| formula | system | theory | remark | result |
|---|---|---|---|---|
| SiO2(101) (α-cristobalite, 4.9 single silanols/nm²) | band of the Mo-O stretch of O bonded to Mo and Si (mixed with the Si-O stretch of O bonded to Mo and Si; one mode per cell) at the reacting site after the step O-MoCl4* + NH3 → O-MoCl3(NH2)* + HCl (earlier: MoCl5 binds at O-H and loses Cl as HCl), 1.6 nm² cell | rev-vdW-DF2 | the product may have lower forms | mean length of the bonds involved in the stretch 1.816 angstrom |
| Si(110), with one H on each top Si atom | band of the Si-H stretch of SiH bonded to three Si (the higher in wavenumber of 2 such; one mode per cell) at the reacting site after the step Si-H* + SiMe3(NMe2) → Si-SiMe3* + HNMe2, 1.3 nm² cell | rev-vdW-DF2 | the product may have lower forms | mean length of the bonds involved in the stretch 1.498 angstrom |
| otherwise H-terminated Ge(110) | band of the Si-H stretch of SiH2 bonded to C and Ge (2 modes per cell) at the reacting site after the step SiH3CH3(g) → SiH2CH3* + H* (at two bonded surface atoms (bare Ge and bare Ge)), 1.4 nm² cell | r²SCAN+rVV10 | the product may have lower forms | mean length of the bonds involved in the stretch 1.486 angstrom; Cartesian IFC between the bonded atoms in the bond direction 16.4 eV/Å² |
| NH2/NH-terminated β-Si3N4(0001) (6.0 NH2 nm⁻², 6.0 NH nm⁻²) | band of the antisymmetric N-H stretch of weakly hydrogen-bonded NH2 bonded to Si (2 modes per cell) at the reacting site before the step N-H* + SiMe3Cl → N-SiMe3* + HCl, 1.5 nm² cell | r²SCAN+rVV10 | - | mean length of the bonds involved in the stretch 1.011 angstrom; Cartesian IFC between the bonded atoms in the bond direction 41.8 eV/Å²; hydrogen-bonding distance r(H···N) 2.24 angstrom |
| hydroxylated m-HfO2(-111) (2.3 terminal OH and 2.3 μ-OH per nm²) | band of the O-H stretch of hydrogen-bonded OH bonded to two Hf (2 modes per cell) at the reacting site before the step O-H* + HfBr4 → O-HfBr3* + HBr, 1.3 nm² cell | rev-vdW-DF2 | - | mean length of the bonds involved in the stretch 1.012 angstrom |
| hydroxyl-covered (0001) face of alpha-Al2O3 with 15.3 bridged OH groups/nm² | band of the O-H stretch of hydrogen-bonded OH bonded to two Al (the 3rd highest in wavenumber of 3 such; one mode per cell) at the reacting site after the step O-H* + MoF6 → O-MoF5* + HF, 1.4 nm² cell | r²SCAN+rVV10 | the product may have lower forms | mean length of the bonds involved in the stretch 0.967 angstrom; Cartesian IFC between the bonded atoms in the bond direction 46.3 eV/Å²; hydrogen-bonding distance r(H···O) 1.96 angstrom |
| fluorinated bixbyite In2O3(111), with 10.1 F per nm² | band of the In-F stretch of F bonded to In (one mode per cell), 1.8 nm² cell | rev-vdW-DF2 | one of several forms of this termination | mean length of the bonds involved in the stretch 1.982 angstrom |